Computed values

Task: estimate the r2SCAN+rVV10 result for the reaction C6H6N* + NH3 → aniline + NH2* at a full inhibitor layer of aniline (bound by aniline → C6H6N* + ½ H2; 2.7 per nm²) on bare W(110) (1.48 nm² cell).
Answer: Bader net atomic charge of the reacting H at the saddle point 0.51 e